Calculated properties

compound, symmetry, functional, directional harmonic mean hole mass ⟨1/m_h*⟩⁻¹ [m_0]
rhombohedral ordered MgHf0.5Ti0.5O3, #146, TPSS, 1.851